First-principles data

Compound & System & Method & Remark & Result \\
\hline
V_O+NH defect near the interface of orthorhombic-phase HfO$_{2}$(100) on amorphous SiO$_{2}$ & d = 0.7 Å from interface 1, in the o-HfO$_{2}$ region & DFT-HSE06 & one site in one model; shallow levels aren't counted; the passivant doesn't stay bonded at the defect; includes a wider rearrangement of the stack; a more oxidized form may be more stable; its depth differs with its charge & equilibrium defect charge state for E$_{F}$ at the orthorhombic HfO$_{2}$ VBM 6 e; lowest-energy charge state with the Fermi level at the conduction-band minimum of orthorhombic HfO$_{2}$ 0.00 e \\
amorphous In-Ga-Zn-O (In:Ga:Zn = 4:1:1) & In atom (neighbours O at 2.03, 2.08, 2.09 and 2.10 Å; nearest metal In at 3.13 Å; 2.41 Å from the defect) at an O vacancy (charge +2; the missing O was bonded to 4 In; nearest metals In at 2.2 Å, In at 2.4 Å, In at 2.5 Å, In at 2.7 Å and In at 3.6 Å) & HSE06 ΔSCF on r²SCAN geometries & not checked against measurements; a learned potential made the glass; without the cell's charged background, about 0.2 eV higher per unit of positive charge & In 3d chemical shift in binding energy, referenced to the average of all In sites in the defect-free film 0.84 eV \\
O vacancy near the SiO$_{2}$/Al$_{0.25}$Ga$_{0.75}$N interface, polar faces of Al$_{0.25}$Ga$_{0.75}$N & interface 2, Al$_{0.25}$Ga$_{0.75}$N (000$\bar{1}$) (N face)/amorphous SiO$_{2}$, d = 4.7 Å into the SiO$_{2}$, site bonded to 2 Si atoms & TASK & one site in one model; its rebonding leaves an atom further out short of a bond; the same calculation in HSE06 missed its lab check & Fermi level position above the Al$_{0.25}$Ga$_{0.75}$N VBM where the stable charge state changes between +2 and 0 1.28 eV \\
α-cristobalite SiO$_{2}$(101) at a hydroxyl coverage of 4.9 nm⁻² (one OH per silanol Si) & reaction O-SiCl3* + H2O + pyridine → O-SiCl2(OH)* + pyridine·HCl (co-reactant's ligand exchange; following O-H* + SiCl4 → O-SiCl3* + HCl; the grafted Si is bonded to one O of the surface), A$_{cell}$ = 1.63 nm² & rev-vdW-DF2//r²SCAN+rVV10 & r2SCAN+rVV10 missed its lab check on barriers; a higher saddle may lie on the way; the saddle covers only a later part of the step & intrinsic activation energy (adsorbed state to transition state) 0.24 eV; TS energy relative to isolated reactants -1.44 eV; largest energy rise from any state to any later state along the reaction coordinate, including product desorption 1.41 eV \\
HfO$_{2}$ with an interfacial layer of SiO$_{2}$ on Si$_{0.75}$Ge$_{0.25}$(001) strained to match silicon & Ge atom (bonded to 3 Si at 2.41 to 2.44 Å; 2.0 Å from the defect's centre; 7.5 Å into the Si0.75Ge0.25 from the Si0.75Ge0.25/SiO2 interface at the channel's lower face) at a Si vacancy (charge -2; 7.3 Å into the Si0.75Ge0.25 from the Si0.75Ge0.25/SiO2 interface at the channel's upper face) in a stack & HSE06 ΔSCF & atoms' shifts narrowly missed their lab check; one small model of the interface; the alloy is an ordered stand-in; an unsure alignment; not converged with the cell's size & defect-induced shift in the Ge 2p binding energy of the same atom -1.32 eV \\
gaseous MoH(CO)4 & name: tetracarbonylhydridomolybdenum & G0W0@ωB97X-D3(BJ)//ωB97X-D3(BJ) & not checked against measurements & binding energy of occupied level 13 counted down from the HOMO, degenerate levels counted once 34.6 eV \\
GaN & Be$_\text{Ga}$–Vac$_\text{Ga}$ complex, charge -1, spin 3/2, about C1 symmetry, nucleus: Ga with 4 N at 1.93 to 1.96 Å, 1.93 Å from the atom with the most spin & DD-PBE0 on HSE06 geometries & the isotropic part lacks core polarization & Fermi contact term for ⁶⁹Ga -38.2 MHz; ⁶⁹Ga anisotropic hyperfine parameter b (A∥ = a + 2b) 0.59 MHz \\
interstitial hydrogen in amorphous indium gallium zinc oxide (In:Ga:Zn = 1:3:2) & model 4 (168 atoms/cell), Fermi level at E$_{C}$, reservoir ½H$_{2}$ & HISS & a learned potential made the glass; the activation energy is too high, to judge by measurements & E$_{f}$ + E$_{m}$ (lowest formation energy, long-range migration barrier), q = +1 1.04 eV \\